First-principles data

intermetallic CaIr₂In₉ in P6/mmm | DFT (r2SCAN) | electronic density of states near the Fermi level (within about 0.4 eV): 0.280 states/eV per atom
barium titanium ruthenium oxide Ba₂TiRuO₆ in P4/mmm, P4/mmm-ordered, unlike-pair fraction 33% | DFT-PBEsol | electronic density of states near the Fermi level (within about 0.4 eV): 0.355 states/eV per atom | energy relative to the ordered Fm3̄m structure: 11.88 meV atom⁻¹
SrScS2 in R-3m | DFT-PBEsol | electronic density of states near the Fermi level (within about 0.4 eV): 0.409 states/eV per atom
intermetallic Rh₃Ni₃Ru₂Al₈ in P4/mmm, biaxially strained by +0.5% in the (001) plane | DFT-PBEsol | electronic density of states near the Fermi level (within about 0.4 eV): 0.349 states/eV per atom | total energy per atom referenced to zero strain: 0.722 meV atom⁻¹ | direction-averaged in-plane stress σip (positive for tension): 1.586 GPa
CGe₇Si₆ in R3m, pressure: 12 GPa | MS1 | electronic density of states near the Fermi level (within about 0.4 eV): 0.058 states/eV per atom
cobalt pernitride in Pnnm | rVV10 | electronic density of states near the Fermi level (within about 0.4 eV): 0.417 states/eV per atom | DOS spin polarization near EF: -15.74 % | largest on-site spin moment: 0.462 Bohr magnetons
cobalt oxide Co₅O₈ in F4̄3m | DFT (r2SCAN) | electronic density of states near the Fermi level (within about 0.4 eV): 0.734 states/eV per atom | DOS spin polarization near EF: -61.84 % | largest on-site spin moment: 2.716 Bohr magnetons
TaTiSi4 in P2/c | DFT-PBEsol | electronic density of states near the Fermi level (within about 0.4 eV): 0.286 states/eV per atom
Ti4FeCo3 in I4/mmm, I4/mmm order with 50% unlike pairs | DFT (r2SCAN) | electronic density of states near the Fermi level (within about 0.4 eV): 0.553 states/eV per atom | DOS spin polarization near EF: 60.51 % | largest on-site spin moment: 1.268 Bohr magnetons
titanium indium tin germanide Ti₄In₂Sn₅Ge in Cm | AM05 | electronic density of states near the Fermi level (within about 0.4 eV): 0.499 states/eV per atom
As₂CuLaNaNi in P6̄m2, biaxially strained by +1.6% in the (0001) plane | r2SCAN-L | electronic density of states near the Fermi level (within about 0.4 eV): 0.578 states/eV per atom
Nb2Zr2Se7Te in Pm | vdW-DF | electronic density of states near the Fermi level (within about 0.4 eV): 0.507 states/eV per atom
CSi₁₀Sn₅ in P3m1 | optB88-vdW | electronic density of states near the Fermi level (within about 0.4 eV): 0.164 states/eV per atom
SrLaVO4 in Cmmm | DFT-PBEsol | electronic density of states near the Fermi level (within about 0.4 eV): 0.348 states/eV per atom | DOS spin polarization near EF: 54.42 % | largest on-site spin moment: 1.355 Bohr magnetons
In5Ga3P8 in C2/m | DFT-PBEsol | electronic density of states near the Fermi level (within about 0.4 eV): 0.449 states/eV per atom
Ge₇Pb₃Sn₆ in Pm, pressure: 1 GPa | optB88-vdW | electronic density of states near the Fermi level (within about 0.4 eV): 0.224 states/eV per atom
intermetallic Pt₁₀SnPb in Pmmm | hybrid DFT (HSE06) | electronic density of states near the Fermi level (within about 0.4 eV): 0.586 states/eV per atom
intermetallic Nb₁₀Mo in C2/m, pressure: 2 GPa | r2SCAN+SOC | electronic density of states near the Fermi level (within about 0.4 eV): 1.242 states/eV per atom
intermetallic Ti₂TaNb₅ in P4₂/mmc | DFT-PBEsol | electronic density of states near the Fermi level (within about 0.4 eV): 1.544 states/eV per atom
intermetallic La₆Co₂Pd in P3̄1m, P3̄1m-ordered, unlike-pair fraction 33% | DFT-PBEsol | electronic density of states near the Fermi level (within about 0.4 eV): 1.102 states/eV per atom | E − E(P3̄1m order, 67% unlike pairs): 9.608 meV atom⁻¹
GaAlNSb in Pmc21 | BEEF-vdW | electronic density of states near the Fermi level (within about 0.4 eV): 0.198 states/eV per atom
La8IrRuZn6 in Cmmm, at 1 GPa | OFR2 | electronic density of states near the Fermi level (within about 0.4 eV): 0.768 states/eV per atom
Al₂GaGeRhSc₃Sn in Pm | DFT (r2SCAN) | electronic density of states near the Fermi level (within about 0.4 eV): 0.337 states/eV per atom
niobium molybdenum tungsten selenide Nb₂MoWSe₈ in Pm, biaxially strained by +1% in the (001) plane | GFN1-xTB (tight binding) (remark: doubtful: it relaxed to a cell whose proportions differ from the given one's by over 8%) | electronic density of states near the Fermi level (within about 0.4 eV): 0.581 states/eV per atom | total energy per atom referenced to zero strain: 1.640 meV atom⁻¹ | direction-averaged in-plane stress σip (positive for tension): 1.434 GPa